Computed values

| compound | symmetry | method | remark | bulk over shear modulus | longitudinal sound speed [km/s] | transverse sound speed [km/s] | mean sound speed [km/s] | Debye temperature [K] | minimum lattice thermal conductivity [W/(m K)] |
|---|---|---|---|---|---|---|---|---|---|
| SrPdGeSi$_{2}$ | I4mm | DFT-r2SCAN | metallic, and in good metals electrons carry most of the heat | 2.08 | 5.07 | 2.74 | 3.06 | 340 | 0.82 |
| WO(AsO$_{4}$) | C2/c | r2SCAN+U | - | 1.47 | 4.94 | 2.95 | 3.27 | 413 | 1.1 |
| MgCo$_{2}$P$_{2}$ | I4/mmm | DFT-r2SCAN | metallic, and in good metals electrons carry most of the heat | 2.00 | 6.94 | 3.80 | 4.24 | 541 | 1.5 |
| LaCoSiN | P4/nmm | DFT-r2SCAN | metallic, and in good metals electrons carry most of the heat | 1.81 | 6.42 | 3.62 | 4.03 | 485 | 1.2 |